Calculated properties

We ran transition-state theory on optB88-vdW//r²SCAN+rVV10 (no better than guessing on published processes) on the initial uptake of RuO4 after the inhibitor bis(dimethylamino)dimethylsilane (100 Pa; a full layer wherever it stays) on bare TiN(100) versus amorphous Si3N4 with 4.3 NH2 and 4.3 NH per nm² (precursor at 10 Pa) (remark: r2SCAN+rVV10 missed its lab check on sticking probabilities; first steps on ideal surfaces, not a film's selectivity; one patch of a glass that a learned potential made; the slab has a lower form; this approach missed its lab check on selectivity; uptake on TiN(100) may be too high) and found that its log₁₀ of the uptake-rate ratio of TiN(100) to Si3N4 at 150 °C is 7.9 and its log₁₀ of the uptake-rate ratio of TiN(100) to Si3N4 at 250 °C is 7.3.